formula  symmetry  functional  average electron effective mass [m_e]
monoclinic C16H14N2O4Pb  #15  r²SCAN+rVV10  6.00
K2PbHgI4  C2/m  r²SCAN+rVV10  0.68
monoclinic Rb3Sr2NpTe6  #12  r²SCAN+rVV10  2.00
monoclinic Fe2(TeO3)Cl2  #11  r²SCAN+U+rVV10  2.00
Rb2PuCl5  Pnma  r²SCAN+rVV10  8.30
La2AgInS5  Cmc21  r2SCAN  0.54
orthorhombic Cd(OH)F  #19  r2SCAN  0.39
monoclinic Rb2NaGaI4  #10  r²SCAN+rVV10  0.59